Computed values

Within r²SCAN+U, SrCrSn2F8 (Pmmm) is found to have a calculated Eg of 2.20 eV.

Within r2SCAN meta-GGA, SrCoGe2 (Cmcm) is found to have a Co 3d electron count per atom (filled states) of 8.0, an occupied Co 3d band centre relative to EF of -1.52 eV, a Ge 4s electron count per atom (filled states) of 1.5, an occupied Ge 4s band centre relative to EF of -8.59 eV, a Ge 4p electron count per atom (filled states) of 3.1 and an occupied Ge 4p band centre relative to EF of -2.73 eV.

FrH2PO2 (Pnma) was studied in r2SCAN meta-GGA, where its V/N equals 19.6 Å³/atom.

Cs6SCl2 (Pnnm) was studied in r²SCAN+rVV10, where its Cs 5p electron count per atom (filled states) equals 6.0, its occupied Cs 5p band centre relative to EF equals -10.80 eV, its S 3p electron count per atom (filled states) equals 5.5, its occupied S 3p band centre relative to EF equals -2.37 eV, its Cl 3p electron count per atom (filled states) equals 5.8 and its occupied Cl 3p band centre relative to EF equals -5.18 eV.